Computed values

Task: estimate the DFT-r2SCAN result for Sc2AuSe [R-3m].
Answer: abs(C$_{Q}$) for Au 526 MHz and highest NQR transition frequency for Au 263 MHz

Task: estimate the HSE06+SOC result for holes in In2TeSe [P-6m2].
Answer: Seebeck coefficient S at T = 900 K and doping concentration 1e+21 cm⁻³ 49 μV K⁻¹

Q: What does r2SCAN with HSE06 band edges give for $\mathrm{N_{Te}}$ in Sr$_{2}$TeF$_{2}$ [I4/mmm] (at the allowed chemical potentials that minimize its formation energy)?
A: The charge-state +2 formation energy (E$_{F}$ at the VB maximum) is 0.65 eV.

Q: What does HSE06+SOC give for MgBa$_{2}$AsP [Cmc2$_{1}$]?
A: The intrinsic S$_{aa}$(600 K) is -348 μV K⁻¹, the thermoelectric power of the undoped crystal parallel to the b axis at 600 K is -354 μV K⁻¹ and the intrinsic Seebeck coefficient along the c axis at 600 K is -350 μV K⁻¹.

Task: estimate the r2SCAN+rVV10 result for IrSCl [P3m1].
Answer: Ir-site V$_{zz}$ -5.35 ×10²¹ V/m², η$_{Q}$(Ir) 0.00, abs(C$_{Q}$) for Ir 106 MHz and highest NQR transition frequency for Ir 52.8 MHz

Q: What does r2SCAN+rVV10 give for NpNCl [R$\bar{3}$m]?
A: The cohesive energy is 5.69 eV atom⁻¹ and the calculated density is 8.02 g/cc.

Task: estimate the DFT-r2SCAN result for Zn$_{2}$Cu$_{2}$Ir [C2/c].
Answer: Ir-site V$_{zz}$ 8.01 ×10²¹ V/m², η$_{Q}$(Ir) 0.45, abs(C$_{Q}$) for Ir 158 MHz and highest NQR transition frequency for Ir 81.6 MHz

Q: What does r2SCAN+rVV10 give for Bi$_{4}$Au$_{3}$Y$_{3}$ [I$\bar{4}$3d]?
A: The Au-site V$_{zz}$ is 0.85 ×10²¹ V/m², the η$_{Q}$(Au) is 0.00, the abs(C$_{Q}$) for Au is 11.3 MHz and the highest NQR transition frequency for Au is 5.64 MHz.